Computed values

[r²SCAN] alpha-B [R-3m]: lattice constant a = 4.900 Å, lattice parameter c = 12.52 Å; vs experimental value: a = 4.908, c = 12.567 Å (α-rhombohedral)
[HSE06] MgHg2Zn2Se5 [I-4m2], Ca substituting for Mg, 1 in 5: lattice constant a = 4.210 Å, lattice parameter c = 29.91 Å, ⟨dNN⟩ (dopant site, 4-fold coordination) = 2.799 Å, relative change in volume per atom = 1.211 %
[r²SCAN] HfTi2Zn3 [P4/mmm]: lattice constant a = 3.173 Å, lattice parameter c = 9.543 Å, density = 8.130 g/cm^3, mean distance to the closest neighbouring atom = 2.726 Å, min. internuclear distance = 2.701 Å
[r2SCAN+D3(BJ)] Bi2Te [P-3m1], manganese atom occupying a bismuth lattice site (site 2 of 3), 1 in every 24 substituted: lattice constant a = 4.425 Å, lattice parameter c = 18.27 Å, ⟨dNN⟩ (dopant site, 6-fold coordination) = 2.971 Å, relative change in volume per atom = -1.740 %
[r²SCAN] zinc telluride, gallium atom occupying a zinc lattice site, 6.25% Ga doping: lattice constant a = 6.141 Å, ⟨dNN⟩ (dopant site, 4-fold coordination) = 2.776 Å, relative change in volume per atom = 1.325 %
[r²SCAN] CoNi2AuN [P4/mmm], zinc atom occupying a cobalt lattice site, 1 in every 6 substituted: lattice constant a = 3.832 Å, lattice parameter c = 3.818 Å, ⟨dNN⟩ (dopant site, 2-fold coordination) = 2.061 Å, relative change in volume per atom = 0.664 %
[r²SCAN] L10 NiFe [P4/mmm], tantalum atom occupying an iron lattice site, 1 in every 16 substituted: lattice constant a = 2.520 Å, lattice parameter c = 3.567 Å, ⟨dNN⟩ (dopant site, 12-fold coordination) = 2.569 Å, relative change in volume per atom = 1.541 %
[r²SCAN] Al7As2Sb5 [R3m], mercury atom occupying an aluminum lattice site (site 3 of 7), 1 in every 21 substituted: lattice constant a = 4.270 Å, lattice parameter c = 73.70 Å, ⟨dNN⟩ (dopant site, 4-fold coordination) = 2.727 Å, relative change in volume per atom = 0.688 %
[r²SCAN] CoPd2Sb8 [P-1]: lattice constant a = 5.578 Å, cell parameter along the b axis = 6.599 Å, lattice parameter c = 7.511 Å, density = 7.966 g/cm^3, mean distance to the closest neighbouring atom = 2.608 Å, average Sb nearest-neighbor distance = 2.597 Å
[r²SCAN] Ga3AlP4 [C2221], In substituting for Ga (site 1 of 2), 1 in 12: lattice constant a = 10.97 Å, cell parameter along the b axis = 10.97 Å, lattice parameter c = 5.488 Å, ⟨dNN⟩ (dopant site, 4-fold coordination) = 2.515 Å, relative change in volume per atom = 1.516 %
[r²SCAN] PdAgSn2 [P-3m1]: lattice constant a = 4.200 Å, lattice parameter c = 5.639 Å, density = 8.708 g/cm^3, mean distance to the closest neighbouring atom = 2.755 Å, min. internuclear distance = 2.733 Å
[r²SCAN] MgZn3Sn2O8 [C2/m], S substituting for O (next to 1 Mg, 2 Sn and 1 Zn), 1 in 16: lattice constant a = 10.76 Å, cell parameter along the b axis = 6.270 Å, lattice parameter c = 6.054 Å, ⟨dNN⟩ (dopant site, 4-fold coordination) = 2.375 Å, relative change in volume per atom = 4.130 %
[r²SCAN] AuCu2 [P6_3/mmc], silver atom occupying a gold lattice site, 25% Ag doping: lattice constant a = 4.881 Å, lattice parameter c = 7.819 Å, ⟨dNN⟩ (dopant site, 16-fold coordination) = 2.873 Å, relative change in volume per atom = 0.075 %
[HSE06] InPS3Se [P1]: lattice constant a = 5.820 Å, cell parameter along the b axis = 5.930 Å, lattice parameter c = 6.139 Å
[rVV10] In2SiS3 [P-1]: lattice constant a = 6.484 Å, cell parameter along the b axis = 6.711 Å, lattice parameter c = 8.292 Å, density = 3.741 g/cm^3, mean distance to the closest neighbouring atom = 2.400 Å, mean interlayer distance = 5.845 Å
[r²SCAN] Nb7Ru [I4/mmm]: lattice constant a = 4.603 Å, lattice parameter c = 13.08 Å
[r²SCAN] LiCu2TaSe4 [P-42m], W substituting for Ta, 1 in 4: lattice constant a = 5.647 Å, lattice parameter c = 6.239 Å, ⟨dNN⟩ (dopant site, 4-fold coordination) = 2.412 Å, relative change in volume per atom = -0.703 %
[r2SCAN+D3(BJ)] VPt3S3Se5 [Cm]: lattice constant a = 12.59 Å, cell parameter along the b axis = 3.589 Å, lattice parameter c = 12.44 Å, density = 7.690 g/cm^3, mean distance to the closest neighbouring atom = 2.431 Å, conventional-cell β = 120.0 deg
[r²SCAN] LaCuSe2 [P2_1/c], antimony atom occupying a selenium lattice site (3-fold site), 1 in every 16 substituted: lattice constant a = 6.819 Å, cell parameter along the b axis = 7.639 Å, lattice parameter c = 7.302 Å, ⟨dNN⟩ (dopant site, 3-fold coordination) = 2.594 Å, relative change in volume per atom = 0.964 %
[r²SCAN] Ta3B4 [Immm], phosphorus atom occupying a boron lattice site (9-fold site), 1 in every 20 substituted: lattice constant a = 3.162 Å, cell parameter along the b axis = 3.302 Å, lattice parameter c = 14.05 Å, ⟨dNN⟩ (dopant site, 2-fold coordination) = 2.013 Å, relative change in volume per atom = 1.726 %
[r2SCAN+rVV10] Mo2VReTe8 [Pmm2]: lattice constant a = 3.547 Å, cell parameter along the b axis = 13.98 Å, lattice parameter c = 6.202 Å
[r²SCAN] La4RhGa3 [Pmm2]: lattice constant a = 4.302 Å, cell parameter along the b axis = 4.540 Å, lattice parameter c = 10.94 Å
[r²SCAN] infinite-layer SrCuO2 [P4/mmm], calcium atom occupying a strontium lattice site, 1 in every 8 substituted: lattice constant a = 3.898 Å, lattice parameter c = 3.414 Å, ⟨dNN⟩ (dopant site, 8-fold coordination) = 2.528 Å, relative change in volume per atom = -1.421 %
[HSE06] MgCdS2 [Pna2_1]: lattice constant a = 7.090 Å, cell parameter along the b axis = 8.181 Å, lattice parameter c = 6.630 Å, density = 3.469 g/cm^3, mean distance to the closest neighbouring atom = 2.472 Å, min. internuclear distance = 2.445 Å
[r²SCAN] rocksalt indium nitride [Fm-3m], gallium atom occupying an indium lattice site, 1 in every 16 substituted: lattice constant a = 4.632 Å, ⟨dNN⟩ (dopant site, 6-fold coordination) = 2.224 Å, relative change in volume per atom = -1.485 %
[r²SCAN] Mg4PbP2As2 [P4/mmm]: lattice constant a = 4.393 Å, lattice parameter c = 11.47 Å
[r²SCAN] CaNi5In [C2/m]: lattice constant a = 8.366 Å, cell parameter along the b axis = 4.832 Å, lattice parameter c = 10.19 Å
[r²SCAN] ScRhAs [P-62m]: lattice constant a = 6.599 Å, lattice parameter c = 3.897 Å, density = 7.551 g/cm^3, mean distance to the closest neighbouring atom = 2.611 Å, min. internuclear distance = 2.530 Å
[r²SCAN] HfZr2B6 [P6/mmm], tantalum atom occupying a zirconium lattice site, 1 in every 12 substituted: lattice constant a = 5.458 Å, lattice parameter c = 3.514 Å, ⟨dNN⟩ (dopant site, 12-fold coordination) = 2.512 Å, relative change in volume per atom = -0.743 %
[r²SCAN] Sb4Se3Te3 [Immm]: lattice constant a = 4.235 Å, cell parameter along the b axis = 6.170 Å, lattice parameter c = 22.54 Å, density = 6.241 g/cm^3, mean distance to the closest neighbouring atom = 2.932 Å, min. internuclear distance = 2.848 Å
[GGA-PBEsol] DyCoIn5 [P4/mmm]: lattice constant a = 4.504 Å, lattice parameter c = 7.391 Å
[r²SCAN] Ti2ZnGa [P4/mmm]: lattice constant a = 4.002 Å, lattice parameter c = 3.822 Å